a trivalent carbon defect bonded to three silicon atoms near the interface of SiO2 on the polar faces of 4H-SiC (0.8 Å into the 4H-SiC from interface 2, the C face, (000-1), of 4H-SiC against SiO2, total charge 0, reaction: C• + H2 → C-H + H) was studied in RPBE (remark: one path at one site in one model; the H2 is bound to the site; the released atom ends up bonded, not free; the start is hardly a minimum; no saddle lies above both ends; the same calculation in HSE06 missed its lab check), where its forward barrier equals 0.00 eV.

Si dangling bond back-bonded to two N and one O near the Si2N2O/Si(001) interface (3.5 Å into the amorphous Si2N2O from interface 1, total charge 0, reaction: Si• + H2O → Si-OH + H) was studied in r2SCAN+rVV10 (remark: one path at one site in one model; the released atom ends up bonded, not free; not checked against measurements), where its forward barrier equals 1.13 eV, its reverse barrier equals 1.23 eV and its reaction energy (final less initial state) equals -0.10 eV.

a Si dangling bond (backed by two Si and one O) near the interface of La-doped HfO2/SiO2 on Si(001) (0.4 Å into the Si from interface 4, the lower (001) face of Si against SiO2, total charge 0, reaction: Si• + H2 → Si-H + H) was studied in DFT-r2SCAN (remark: one path at one site in one model; the released atom ends up bonded, not free; the same calculation in HSE06 missed its lab check), where its forward barrier equals 1.03 eV, its reverse barrier equals 1.54 eV and its reaction energy (final less initial state) equals -0.52 eV.

regular O site near the interface between amorphous InGaZnO4 and amorphous SiO2 on top of it (1.6 Å into the amorphous SiO2 from interface 1, total charge +1, reaction: O-H → H on another O, sought towards the channel's middle) was studied in DFT-r2SCAN (remark: one path at one site in one model; not checked against measurements), where its forward barrier equals 0.19 eV, its reverse barrier equals 0.56 eV and its reaction energy (final less initial state) equals -0.37 eV.